Simulation summary

According to r2SCAN meta-GGA, 4H-SiC (P63mc) with O on 1.56% of the Si sites (7.6×10²⁰ cm⁻³) (periodic array of neutral dopants, site beside 4 C (hexagonal), at the undoped r2SCAN lattice, lowest competing form, moved to the site beside 4 C (quasi-cubic), site symmetry m) (remark: not checked against measurements) has an energy relative to the preferred form with site symmetry m of 0.01 eV, an average bond length around O of 2.005 Å, a d_min(O–NN) of 1.546 Å, a longest bond length around O of 2.462 Å, a magnitude of the O off-centring from the lattice site of 0.46 Å and a total spin moment per impurity of 2 μ_B.
At the r2SCAN meta-GGA level, GaN (P63mc) with F on 2.78% of the N sites (1.2×10²¹ cm⁻³) (periodic array of neutral dopants, at the undoped r2SCAN lattice, lowest competing form, site symmetry m) (remark: not checked against measurements) shows an energy relative to the preferred form with site symmetry m of 0.04 eV, an average bond length around F of 2.228 Å, a d_min(F–NN) of 1.883 Å, a longest bond length around F of 2.595 Å and a magnitude of the F off-centring from the lattice site of 1.02 Å.
At the r2SCAN meta-GGA level, InAlP2 (P-4m2) with C on 6.25% of the Al sites (6.8×10²⁰ cm⁻³) (ordered alloy, periodic array of neutral dopants, at the undoped r2SCAN lattice, a competing form, site symmetry -42m) (remark: not checked against measurements) shows an energy relative to the preferred form with site symmetry m of 0.24 eV, an average bond length around C of 2.039 Å, a magnitude of the C off-centring from the lattice site of 0.00 Å and a total spin moment per impurity of 0.82 μ_B.